Relaxed structures from a DFT study of HCl adsorbed on Si-terminated PtSi(011) (axes b < a < c) precovered with 6.3 Cl per nm²

They can include metastable forms and reference structures, such as a clean host or a free molecule. Learned potentials proposed many of the starting structures, and made any amorphous part.

A slab (Cl11HPt48Si48), relaxed in rev-vdW-DF2 with the first 48 atoms held:
108
Lattice="13.2958 0 0 -5.9615 11.8844 0 0 0 25" pbc="T T F"
Si 6.135 1.099 6
Si 12.101 1.52 6
Si 1.321 4.07 6
Si 7.286 4.491 6
Si -3.494 7.041 6
Si 2.472 7.462 6
Si 4.988 10.012 6
Si -2.342 10.433 6
Pt 3.877 0.831 6.859
Pt 8.06 2.352 6.859
Pt -0.938 3.802 6.859
Pt 3.245 5.323 6.859
Pt 7.544 6.773 6.859
Pt -1.569 8.294 6.859
Pt 2.729 9.744 6.859
Pt 6.912 11.265 6.859
Pt 10.164 0.376 7.21
Pt 1.167 1.826 7.21
Pt 5.35 3.347 7.21
Pt 9.648 4.797 7.21
Pt 0.535 6.318 7.21
Pt 4.834 7.768 7.21
Pt -4.279 9.289 7.21
Pt 0.019 10.739 7.21
Si 7.906 0.108 8.069
Si 10.422 2.658 8.069
Si 3.091 3.079 8.069
Si 5.607 5.629 8.069
Si -1.723 6.051 8.069
Si 0.793 8.601 8.069
Si 6.758 9.022 8.069
Si -4.021 11.572 8.069
Si 4.608 0.151 9.099
Si 7.124 2.701 9.099
Si -0.206 3.122 9.099
Si 2.31 5.672 9.099
Si 8.275 6.093 9.099
Si -2.505 8.643 9.099
Si 3.461 9.065 9.099
Si 5.977 11.615 9.099
Pt 0.567 0.984 9.958
Pt 4.866 2.433 9.958
Pt 9.049 3.955 9.958
Pt 0.051 5.405 9.958
Pt 4.234 6.926 9.958
Pt 8.533 8.376 9.958
Pt -0.58 9.897 9.958
Pt 3.719 11.347 9.958
Pt 6.952 0.47 10.251
Pt 11.179 1.978 10.337
Pt 2.123 3.433 10.257
Pt 6.364 4.927 10.278
Pt -2.677 6.412 10.251
Pt 1.551 7.921 10.339
Pt 5.79 9.375 10.256
Pt -3.265 10.869 10.279
Si 2.853 1.297 11.08
Si 8.925 1.64 11.106
Si -1.936 4.281 11.138
Si 4.112 4.626 11.069
Si 6.52 7.239 11.079
Si -0.703 7.583 11.102
Si 1.732 10.224 11.14
Si 7.779 10.568 11.069
Si 0.718 4.609 12.225
Si 4.382 10.549 12.226
Si -0.47 1.236 12.297
Si 5.513 1.625 12.264
Si 7.966 4.172 12.276
Si 3.197 7.178 12.299
Si 9.182 7.567 12.266
Si -1.665 10.117 12.276
Pt 9.945 5.307 12.882
Pt 0.314 11.252 12.877
Pt 1.525 2.402 13.044
Pt 5.194 8.343 13.043
Pt 5.652 3.935 13.06
Pt -3.978 9.879 13.062
Pt 3.539 0.427 13.178
Pt 10.504 0.94 13.152
Pt 7.847 1.94 13.162
Pt 3.01 4.883 13.156
Pt 7.209 6.367 13.175
Pt 0.876 6.885 13.157
Pt -1.784 7.879 13.156
Pt 6.676 10.824 13.155
Pt -1.194 3.457 13.283
Pt 2.471 9.399 13.286
Si 1.279 0.172 14.114
Si 3.781 2.714 14.105
Si 9.82 3.153 14.109
Si 4.951 6.112 14.113
Si 7.448 8.655 14.104
Si 0.184 9.102 14.105
Si -0.497 5.444 14.512
Si 3.191 11.374 14.528
Cl 7.583 0.574 15.542
Cl -2.039 6.516 15.57
Cl 0.857 0.383 16.122
Cl 4.116 2.468 16.128
Cl 9.4 3.483 16.106
Cl 4.544 6.32 16.12
Cl 7.784 8.407 16.127
Cl -0.276 9.458 16.085
Cl 0.606 4.735 16.153
Cl 4.271 10.689 16.163
H 1.436 6.66 17.568
Cl 1.93 7.509 18.416

A slab (Cl11HPt48Si48), relaxed in rev-vdW-DF2 with the first 48 atoms held:
108
Lattice="13.2958 0 0 -5.9615 11.8844 0 0 0 25" pbc="T T F"
Si 6.135 1.099 6
Si 12.101 1.52 6
Si 1.321 4.07 6
Si 7.286 4.491 6
Si -3.494 7.041 6
Si 2.472 7.462 6
Si 4.988 10.012 6
Si -2.342 10.433 6
Pt 3.877 0.831 6.859
Pt 8.06 2.352 6.859
Pt -0.938 3.802 6.859
Pt 3.245 5.323 6.859
Pt 7.544 6.773 6.859
Pt -1.569 8.294 6.859
Pt 2.729 9.744 6.859
Pt 6.912 11.265 6.859
Pt 10.164 0.376 7.21
Pt 1.167 1.826 7.21
Pt 5.35 3.347 7.21
Pt 9.648 4.797 7.21
Pt 0.535 6.318 7.21
Pt 4.834 7.768 7.21
Pt -4.279 9.289 7.21
Pt 0.019 10.739 7.21
Si 7.906 0.108 8.069
Si 10.422 2.658 8.069
Si 3.091 3.079 8.069
Si 5.607 5.629 8.069
Si -1.723 6.051 8.069
Si 0.793 8.601 8.069
Si 6.758 9.022 8.069
Si -4.021 11.572 8.069
Si 4.608 0.151 9.099
Si 7.124 2.701 9.099
Si -0.206 3.122 9.099
Si 2.31 5.672 9.099
Si 8.275 6.093 9.099
Si -2.505 8.643 9.099
Si 3.461 9.065 9.099
Si 5.977 11.615 9.099
Pt 0.567 0.984 9.958
Pt 4.866 2.433 9.958
Pt 9.049 3.955 9.958
Pt 0.051 5.405 9.958
Pt 4.234 6.926 9.958
Pt 8.533 8.376 9.958
Pt -0.58 9.897 9.958
Pt 3.719 11.347 9.958
Pt 6.334 4.928 10.245
Pt -2.683 6.403 10.243
Pt 5.785 9.381 10.248
Pt 6.963 0.449 10.265
Pt 11.191 1.953 10.264
Pt 2.117 3.439 10.25
Pt 1.558 7.895 10.254
Pt -3.29 10.878 10.259
Si 6.527 7.232 11.045
Si 2.859 1.298 11.062
Si 8.958 1.634 11.075
Si -1.939 4.259 11.084
Si -0.687 7.587 11.053
Si 1.751 10.181 11.15
Si 7.75 10.581 11.145
Si 4.07 4.637 11.16
Si 5.555 1.622 12.241
Si 9.231 7.599 12.237
Si -1.581 10.136 12.246
Si -0.428 1.228 12.316
Si 8.076 4.167 12.255
Si 0.756 4.597 12.3
Si 3.22 7.182 12.303
Si 4.419 10.539 12.307
Pt 1.597 2.399 13.023
Pt 5.739 3.938 12.998
Pt 10.05 5.378 13.005
Pt 0.854 6.932 13.003
Pt 5.283 8.295 12.998
Pt -3.897 9.906 13.036
Pt 0.419 11.317 13.03
Pt 3.617 0.42 13.137
Pt 10.504 0.99 13.055
Pt 7.834 1.908 13.142
Pt 7.326 6.346 13.104
Pt -1.804 7.846 13.129
Pt -1.208 3.405 13.192
Pt 2.463 9.367 13.311
Pt 6.727 10.847 13.32
Pt 3.091 4.938 13.359
Si 3.899 2.689 14.074
Si 9.803 3.16 14.097
Si -1.044 5.704 14.112
Si 5.142 6.072 14.138
Si 7.583 8.63 14.072
Si 0.088 9.111 14.07
Si 1.393 0.179 14.156
Si 2.633 11.701 14.163
Cl 5.671 10.842 15.538
Cl 2.189 5.264 15.669
H 2.555 7.121 15.831
Cl 2.93 8.45 15.936
Cl 8.06 8.328 16.046
Cl -0.452 9.338 16.046
Cl 4.326 2.396 16.063
Cl 9.32 3.409 16.082
Cl 1.3 0.456 16.185
Cl -1.087 5.657 16.167
Cl 5.381 6.08 16.179
Cl 2.512 11.781 16.214

A slab (Cl11HPt48Si48), relaxed in rev-vdW-DF2 with the first 48 atoms held:
108
Lattice="13.2958 0 0 -5.9615 11.8844 0 0 0 25" pbc="T T F"
Si 6.135 1.099 6
Si 12.101 1.52 6
Si 1.321 4.07 6
Si 7.286 4.491 6
Si -3.494 7.041 6
Si 2.472 7.462 6
Si 4.988 10.012 6
Si -2.342 10.433 6
Pt 3.877 0.831 6.859
Pt 8.06 2.352 6.859
Pt -0.938 3.802 6.859
Pt 3.245 5.323 6.859
Pt 7.544 6.773 6.859
Pt -1.569 8.294 6.859
Pt 2.729 9.744 6.859
Pt 6.912 11.265 6.859
Pt 10.164 0.376 7.21
Pt 1.167 1.826 7.21
Pt 5.35 3.347 7.21
Pt 9.648 4.797 7.21
Pt 0.535 6.318 7.21
Pt 4.834 7.768 7.21
Pt -4.279 9.289 7.21
Pt 0.019 10.739 7.21
Si 7.906 0.108 8.069
Si 10.422 2.658 8.069
Si 3.091 3.079 8.069
Si 5.607 5.629 8.069
Si -1.723 6.051 8.069
Si 0.793 8.601 8.069
Si 6.758 9.022 8.069
Si -4.021 11.572 8.069
Si 4.608 0.151 9.099
Si 7.124 2.701 9.099
Si -0.206 3.122 9.099
Si 2.31 5.672 9.099
Si 8.275 6.093 9.099
Si -2.505 8.643 9.099
Si 3.461 9.065 9.099
Si 5.977 11.615 9.099
Pt 0.567 0.984 9.958
Pt 4.866 2.433 9.958
Pt 9.049 3.955 9.958
Pt 0.051 5.405 9.958
Pt 4.234 6.926 9.958
Pt 8.533 8.376 9.958
Pt -0.58 9.897 9.958
Pt 3.719 11.347 9.958
Pt 6.944 0.469 10.298
Pt 11.18 1.953 10.266
Pt 2.125 3.44 10.27
Pt 6.371 4.945 10.284
Pt -2.673 6.414 10.279
Pt 1.538 7.913 10.265
Pt 5.803 9.384 10.262
Pt -3.281 10.869 10.299
Si 2.851 1.3 11.082
Si 8.937 1.655 11.088
Si -1.951 4.262 11.083
Si 4.124 4.62 11.078
Si 6.553 7.245 11.133
Si -0.707 7.615 11.122
Si 1.7 10.206 11.104
Si 7.776 10.551 11.103
Si 3.167 7.12 12.236
Si 9.221 7.561 12.235
Si -1.61 10.133 12.227
Si -0.459 1.218 12.301
Si 5.537 1.642 12.281
Si 8.033 4.217 12.292
Si 0.716 4.534 12.278
Si 4.385 10.548 12.263
Pt 0.834 6.815 12.896
Pt 5.132 8.264 12.894
Pt 10.487 0.977 13.047
Pt 1.556 2.367 13.058
Pt 5.711 3.955 13.074
Pt 10.035 5.385 13.055
Pt -3.942 9.825 13.12
Pt 0.359 11.301 13.119
Pt 3.592 0.427 13.161
Pt 7.823 1.921 13.174
Pt -1.252 3.39 13.178
Pt 3.027 4.842 13.164
Pt 2.446 9.382 13.165
Pt 6.706 10.847 13.163
Pt 7.286 6.42 13.278
Pt -1.756 7.911 13.272
Si 1.334 0.131 14.118
Si 3.819 2.719 14.114
Si 9.774 3.151 14.099
Si -1.01 5.721 14.108
Si 4.99 6.122 14.096
Si 2.629 11.653 14.108
Si 7.976 8.404 14.515
Si -0.272 9.419 14.499
Cl 1.397 8.49 15.536
Cl 6.395 9.5 15.528
Cl 1.048 0.391 16.138
Cl 4.207 2.443 16.119
Cl 9.329 3.412 16.115
Cl -0.609 5.411 16.111
Cl 4.491 6.365 16.089
Cl -1.328 10.123 16.148
Cl 3.047 11.488 16.125
Cl 9.016 7.717 16.178
H 10.905 2.058 17.464
Cl 11.588 1.425 18.368

A slab (Cl11HPt48Si48), relaxed in rev-vdW-DF2 with the first 48 atoms held:
108
Lattice="13.2958 0 0 -5.9615 11.8844 0 0 0 25" pbc="T T F"
Si 6.135 1.099 6
Si 12.101 1.52 6
Si 1.321 4.07 6
Si 7.286 4.491 6
Si -3.494 7.041 6
Si 2.472 7.462 6
Si 4.988 10.012 6
Si -2.342 10.433 6
Pt 3.877 0.831 6.859
Pt 8.06 2.352 6.859
Pt -0.938 3.802 6.859
Pt 3.245 5.323 6.859
Pt 7.544 6.773 6.859
Pt -1.569 8.294 6.859
Pt 2.729 9.744 6.859
Pt 6.912 11.265 6.859
Pt 10.164 0.376 7.21
Pt 1.167 1.826 7.21
Pt 5.35 3.347 7.21
Pt 9.648 4.797 7.21
Pt 0.535 6.318 7.21
Pt 4.834 7.768 7.21
Pt -4.279 9.289 7.21
Pt 0.019 10.739 7.21
Si 7.906 0.108 8.069
Si 10.422 2.658 8.069
Si 3.091 3.079 8.069
Si 5.607 5.629 8.069
Si -1.723 6.051 8.069
Si 0.793 8.601 8.069
Si 6.758 9.022 8.069
Si -4.021 11.572 8.069
Si 4.608 0.151 9.099
Si 7.124 2.701 9.099
Si -0.206 3.122 9.099
Si 2.31 5.672 9.099
Si 8.275 6.093 9.099
Si -2.505 8.643 9.099
Si 3.461 9.065 9.099
Si 5.977 11.615 9.099
Pt 0.567 0.984 9.958
Pt 4.866 2.433 9.958
Pt 9.049 3.955 9.958
Pt 0.051 5.405 9.958
Pt 4.234 6.926 9.958
Pt 8.533 8.376 9.958
Pt -0.58 9.897 9.958
Pt 3.719 11.347 9.958
Pt -3.274 10.884 10.245
Pt 6.95 0.455 10.272
Pt 11.176 1.952 10.259
Pt 2.12 3.434 10.286
Pt 6.33 4.934 10.253
Pt -2.684 6.404 10.25
Pt 1.562 7.894 10.254
Pt 5.803 9.402 10.296
Si 2.859 1.29 11.083
Si 8.939 1.641 11.07
Si -1.937 4.259 11.075
Si 6.515 7.241 11.069
Si -0.683 7.586 11.054
Si 1.743 10.191 11.121
Si 7.78 10.589 11.133
Si 4.073 4.639 11.183
Si -0.454 1.219 12.223
Si 9.213 7.541 12.246
Si -1.578 10.13 12.238
Si 5.558 1.614 12.263
Si 8.053 4.161 12.262
Si 0.772 4.591 12.291
Si 3.248 7.189 12.312
Si 4.425 10.536 12.33
Pt -3.943 9.816 12.88
Pt 10.519 0.972 13.045
Pt 5.72 3.932 13.005
Pt 10.052 5.35 13.008
Pt 0.868 6.921 13.012
Pt 3.62 0.44 13.128
Pt 1.54 2.367 13.083
Pt 7.3 6.341 13.11
Pt -1.8 7.828 13.127
Pt 5.271 8.341 13.095
Pt 0.423 11.302 13.051
Pt 7.844 1.891 13.157
Pt -1.2 3.407 13.176
Pt 2.449 9.356 13.256
Pt 6.735 10.892 13.295
Pt 3.083 4.956 13.383
Si 3.854 2.691 14.081
Si 9.799 3.136 14.095
Si -1.034 5.7 14.105
Si 7.526 8.708 14.09
Si 0.1 9.092 14.075
Si 2.671 11.678 14.136
Si 5.133 6.087 14.173
Si 0.862 0.534 14.521
Cl -3.459 11.479 15.555
Cl 2.179 5.156 15.692
H 2.543 7.047 15.978
Cl -0.477 9.35 16.041
Cl -0.216 1.265 16.142
Cl 4.329 2.436 16.068
Cl 9.368 3.363 16.097
Cl 2.862 8.364 16.128
Cl 8.061 8.367 16.053
Cl -1.075 5.635 16.16
Cl 5.387 6.058 16.212
Cl 2.989 11.618 16.169

A slab (Cl11HPt48Si48), relaxed in rev-vdW-DF2 with the first 48 atoms held:
108
Lattice="13.2958 0 0 -5.9615 11.8844 0 0 0 25" pbc="T T F"
Si 6.135 1.099 6
Si 12.101 1.52 6
Si 1.321 4.07 6
Si 7.286 4.491 6
Si -3.494 7.041 6
Si 2.472 7.462 6
Si 4.988 10.012 6
Si -2.342 10.433 6
Pt 3.877 0.831 6.859
Pt 8.06 2.352 6.859
Pt -0.938 3.802 6.859
Pt 3.245 5.323 6.859
Pt 7.544 6.773 6.859
Pt -1.569 8.294 6.859
Pt 2.729 9.744 6.859
Pt 6.912 11.265 6.859
Pt 10.164 0.376 7.21
Pt 1.167 1.826 7.21
Pt 5.35 3.347 7.21
Pt 9.648 4.797 7.21
Pt 0.535 6.318 7.21
Pt 4.834 7.768 7.21
Pt -4.279 9.289 7.21
Pt 0.019 10.739 7.21
Si 7.906 0.108 8.069
Si 10.422 2.658 8.069
Si 3.091 3.079 8.069
Si 5.607 5.629 8.069
Si -1.723 6.051 8.069
Si 0.793 8.601 8.069
Si 6.758 9.022 8.069
Si -4.021 11.572 8.069
Si 4.608 0.151 9.099
Si 7.124 2.701 9.099
Si -0.206 3.122 9.099
Si 2.31 5.672 9.099
Si 8.275 6.093 9.099
Si -2.505 8.643 9.099
Si 3.461 9.065 9.099
Si 5.977 11.615 9.099
Pt 0.567 0.984 9.958
Pt 4.866 2.433 9.958
Pt 9.049 3.955 9.958
Pt 0.051 5.405 9.958
Pt 4.234 6.926 9.958
Pt 8.533 8.376 9.958
Pt -0.58 9.897 9.958
Pt 3.719 11.347 9.958
Pt 6.95 0.471 10.263
Pt 11.162 1.956 10.301
Pt 2.13 3.439 10.299
Pt 6.366 4.924 10.264
Pt -2.69 6.411 10.271
Pt 1.557 7.916 10.284
Pt 5.808 9.385 10.278
Pt -3.276 10.884 10.264
Si 2.847 1.292 11.105
Si 8.924 1.637 11.104
Si -1.964 4.272 11.081
Si 4.122 4.626 11.089
Si 6.529 7.234 11.081
Si -0.691 7.592 11.078
Si 1.739 10.215 11.133
Si 7.775 10.586 11.12
Si -0.462 1.221 12.228
Si -1.646 10.09 12.236
Si 4.407 10.533 12.235
Si 5.533 1.632 12.263
Si 8.023 4.19 12.299
Si 0.726 4.609 12.279
Si 3.221 7.184 12.294
Si 9.199 7.507 12.279
Pt -3.98 9.789 12.895
Pt 0.318 11.232 12.895
Pt 5.673 3.947 13.041
Pt 10.501 0.912 13.126
Pt 1.508 2.386 13.121
Pt 10.036 5.34 13.064
Pt 0.899 6.925 13.072
Pt 5.22 8.354 13.055
Pt 3.595 0.467 13.165
Pt 7.854 1.934 13.164
Pt -1.225 3.396 13.16
Pt 3.012 4.891 13.177
Pt 7.229 6.362 13.173
Pt -1.786 7.812 13.168
Pt 2.473 9.389 13.277
Pt 6.724 10.884 13.269
Si 3.78 2.739 14.108
Si 9.811 3.105 14.122
Si -0.99 5.686 14.1
Si 4.965 6.118 14.113
Si 7.468 8.695 14.104
Si 0.179 9.091 14.098
Si 0.88 0.501 14.498
Si 3.166 11.37 14.517
Cl 7.543 0.579 15.528
Cl -3.414 11.453 15.535
Cl -0.175 1.203 16.148
Cl 4.199 2.569 16.125
Cl 9.517 3.378 16.146
Cl -0.561 5.378 16.112
Cl 4.563 6.345 16.122
Cl 7.876 8.389 16.099
Cl -0.322 9.324 16.092
Cl 4.205 10.684 16.18
H -2.135 6.705 17.504
Cl -2.801 7.303 18.442

A slab (Cl10Pt48Si48), relaxed in rev-vdW-DF2 with the first 48 atoms held:
106
Lattice="13.2958 0 0 -5.9615 11.8844 0 0 0 25" pbc="T T F"
Si 6.135 1.099 6
Si 12.101 1.52 6
Si 1.321 4.07 6
Si 7.286 4.491 6
Si -3.494 7.041 6
Si 2.472 7.462 6
Si 4.988 10.012 6
Si -2.342 10.433 6
Pt 3.877 0.831 6.859
Pt 8.06 2.352 6.859
Pt -0.938 3.802 6.859
Pt 3.245 5.323 6.859
Pt 7.544 6.773 6.859
Pt -1.569 8.294 6.859
Pt 2.729 9.744 6.859
Pt 6.912 11.265 6.859
Pt 10.164 0.376 7.21
Pt 1.167 1.826 7.21
Pt 5.35 3.347 7.21
Pt 9.648 4.797 7.21
Pt 0.535 6.318 7.21
Pt 4.834 7.768 7.21
Pt -4.279 9.289 7.21
Pt 0.019 10.739 7.21
Si 7.906 0.108 8.069
Si 10.422 2.658 8.069
Si 3.091 3.079 8.069
Si 5.607 5.629 8.069
Si -1.723 6.051 8.069
Si 0.793 8.601 8.069
Si 6.758 9.022 8.069
Si -4.021 11.572 8.069
Si 4.608 0.151 9.099
Si 7.124 2.701 9.099
Si -0.206 3.122 9.099
Si 2.31 5.672 9.099
Si 8.275 6.093 9.099
Si -2.505 8.643 9.099
Si 3.461 9.065 9.099
Si 5.977 11.615 9.099
Pt 0.567 0.984 9.958
Pt 4.866 2.433 9.958
Pt 9.049 3.955 9.958
Pt 0.051 5.405 9.958
Pt 4.234 6.926 9.958
Pt 8.533 8.376 9.958
Pt -0.58 9.897 9.958
Pt 3.719 11.347 9.958
Pt 6.944 0.469 10.299
Pt 11.18 1.953 10.264
Pt 2.125 3.439 10.27
Pt 6.372 4.945 10.284
Pt -2.674 6.414 10.279
Pt 1.538 7.913 10.264
Pt 5.803 9.384 10.262
Pt -3.281 10.869 10.3
Si 2.852 1.3 11.083
Si 8.936 1.656 11.09
Si -1.953 4.262 11.082
Si 4.125 4.62 11.077
Si 6.553 7.244 11.133
Si -0.707 7.616 11.121
Si 1.699 10.206 11.104
Si 7.777 10.55 11.102
Si 3.168 7.119 12.235
Si 9.222 7.56 12.236
Si -1.61 10.134 12.228
Si -0.46 1.217 12.299
Si 5.538 1.64 12.282
Si 8.035 4.215 12.295
Si 0.717 4.534 12.278
Si 4.385 10.545 12.262
Pt 0.834 6.816 12.893
Pt 5.132 8.262 12.894
Pt 10.486 0.976 13.041
Pt 1.554 2.367 13.059
Pt 5.712 3.953 13.074
Pt 10.035 5.383 13.059
Pt -3.942 9.825 13.124
Pt 0.359 11.3 13.12
Pt 3.59 0.427 13.164
Pt 7.825 1.922 13.178
Pt -1.252 3.39 13.174
Pt 3.027 4.84 13.164
Pt 2.446 9.38 13.164
Pt 6.705 10.845 13.162
Pt 7.287 6.418 13.277
Pt -1.756 7.912 13.272
Si 1.327 0.133 14.117
Si 3.819 2.718 14.113
Si 9.779 3.146 14.114
Si -1.009 5.721 14.104
Si 4.991 6.12 14.095
Si 2.632 11.653 14.106
Si 7.974 8.403 14.514
Si -0.268 9.416 14.498
Cl 1.4 8.486 15.537
Cl 6.388 9.493 15.529
Cl 1.026 0.4 16.141
Cl 4.204 2.443 16.12
Cl 9.382 3.371 16.125
Cl -0.598 5.419 16.106
Cl 4.491 6.362 16.089
Cl -1.324 10.121 16.148
Cl 3.053 11.482 16.123
Cl 9.015 7.718 16.179
